1. tetragonal Ag8 Au1 La10 Zn1 [I4/mmm, tetragonal]: BEEF-vdW (remark: doubtful: it includes the strain energy of another functional's geometry) energy of formation -0.33 eV per atom
2. trigonal Ac2 Cl2 Se1 Te1 [P3̄m1, trigonal]: SevenNet-l3i5 (machine-learned potential) energy of formation -1.99 eV per atom
3. orthorhombic Ca2 O3 S3 Zr2 [Fmm2, orthorhombic]: LDA (remark: doubtful: it includes the strain energy of another functional's geometry) energy of formation -2.84 eV per atom
4. Li2CuPS4 [Pc]: PET-MAD-S 1.6 (machine-learned potential) energy of formation -0.88 eV per atom
5. hexagonal dizirconium silicide [P6₃/mmc, hexagonal]: LDA (remark: doubtful: it includes the strain energy of another functional's geometry) energy of formation -0.66 eV per atom [measured: Zr2Si (I4/mcm): formation enthalpy -210 kJ/mol (298 K)]
6. tetragonal Br2 Cl2 Cs2 Mg1 [I4/mmm, tetragonal]: r2SCAN energy of formation -2.17 eV per atom
7. orthorhombic Pb3 S1 Se1 Sn1 Te2 [Fmm2, orthorhombic]: PBEsol energy of formation -0.41 eV per atom
8. orthorhombic Au1 Cu4 Rh1 [Pmmm, orthorhombic]: PBEsol energy of formation 0.03 eV per atom
9. tetragonal Ag1 Au3 In3 Sb2 [I4̄m2, tetragonal]: r²SCAN+SOC (remark: doubtful: it includes the strain energy of another functional's geometry) energy of formation -0.13 eV per atom
10. MnFe2Co3 [C2/m]: HSE06 (remark: doubtful: it includes the strain energy of another functional's geometry) energy of formation -0.09 eV per atom
11. orthorhombic B4 Co3 Fe1 [Pmm2, orthorhombic]: MACE-MPA-0 (machine-learned potential) energy of formation -0.34 eV per atom
12. tetragonal Ni5 Sc4 Ti1 [P4/mmm, tetragonal]: PBEsol energy of formation -0.47 eV per atom